{"formula": "K2FeGeO4", "sg": "I-4", "xc": "HSE06", "theoretical direct band gap [eV]": 2.82}